formula	space group	system	theory	γ<sub>surf</sub> [J/m²]
tetragonal Ag1 Ti2	I4/mmm, #139	(1 1 0) facet, 16.1 Å thin film	DFT (LDA)	2.20